Simulation summary

At the HSE06 hybrid DFT level, fluorine incorporated in place of oxygen in an amorphous oxide of In, Ga and Zn in the atomic ratio 2:1:2 (oxygen site, original nearest neighbors: Zn 1.97 Å, In 2.04 Å, In 2.09 Å) (remark: a learned potential made the glass; not checked against measurements; one site in one model) shows a Fermi level, counted upwards from the conduction band minimum, at which the ion takes two electrons and parts into a neutral O vacancy and a distant ion (charge +1) of 0.92 eV. At the HSE06 hybrid DFT level, fluorine incorporated in place of oxygen in an amorphous oxide of In, Ga and Zn in the atomic ratio 3:1:1 (in place of an O atom that had three In nearest neighbors at 2.06, 2.06 and 2.17 Å) (remark: a learned potential made the glass; not checked against measurements; one site in one model; it settled at another place or with other bonds; includes a lasting rearrangement of the glass) shows a Fermi level, counted upwards from the conduction band minimum, at which the ion takes two electrons and parts into a neutral O vacancy and a distant ion (charge +1) of 0.57 eV.